Simulation summary

With HSE06-D3(BJ)//r2SCAN+rVV10, we obtain for the reaction Y(OCH3)* + F* + Si(CH3)3(OCH3)(g) → Y(OCH3)2* + SiF(CH3)3(g) at a top Y atom (originally bonded to 8 F) on YF3(010) facet (1.66 nm² surface cell) (remark: not checked against measurements) a reaction energy of the ligand's uptake of -0.04 eV.